* 6H-rubidium magnesium trifluoride, Cl(F) center, site 6h at 0.52 0.04 0.25: r²SCAN with HSE06 band edges number of unpaired electrons in the +2 charge state 0.00, number of unpaired electrons in the +1 charge state 1, number of unpaired electrons in the 0 charge state 0.00
* orthorhombic Y6PdZn5 intermetallic (Immm, orthorhombic), (011) slab, top layer a half-occupied layer of Pd, then Y: r²SCAN surface energy σ 1.34 J/m^2
* orthorhombic mercury zinc sulfide Hg2ZnS3 (Cmc2_1, orthorhombic), F(S) center, site 4a at 0 0.36 0.85, in the growth that favours it most: r²SCAN with HSE06 band edges defect formation energy at mid-gap 0.40 eV
* rhombohedral strontium zirconium oxide Sr2Zr7O16 (R-3, rhombohedral), Zr(i) center, in the growth that favours it most: r²SCAN with HSE06 band edges (remark: further charges may be stable) defect formation energy at mid-gap 0.08 eV